When the (301) surface of In2Ga4S9 (space group P-4n2) is calculated with r²SCAN+rVV10, the surface energy σ is 0.6 J/m².